Simulation summary

We ran r²SCAN on iridium gallium germanide (Ir2Ga2Ge) in Pbcn, no. 60 (nonmagnetic calculation) and found that its atomic volume is 15.5 Å3/atom.